DFT results

crystal & case & method & remark & result \\
\hline
amorphous SiO2 with 4.1 OH per nm² & loss peak (mostly the O-H stretch of OH bonded to Si) in the infrared difference spectrum (after less before, reacting groups only, field normal to the surface, 20 cm-1 line width) of the step O-H* + Hf(NEtMe)4 → O-Hf(NEtMe)3* + HNEtMe, 1.5 nm² cell & r²SCAN+rVV10 & such values missed their lab check in r2SCAN+rVV10; one small patch, and a learned potential made the glass; the product may have lower forms & harmonic wavenumber 3861 cm-1 \\
OH/H-terminated Si(100)-(2×1) (one of each per dimer, all OH on the same side of the dimer row) & band of the Si-H stretch of SiH bonded to three Si (2 modes per cell) at the reacting site before the step O-H* + MoO2Cl2 → O-MoO2Cl* + HCl, simulation cell of 1.2 nm² & r²SCAN+rVV10 & - & harmonic wavenumber (intensity-weighted mean) 2150 cm-1; anharmonic wavenumber (Morse estimate) 2069 cm-1; harmonic wavenumber with D in place of H 1546 cm-1 \\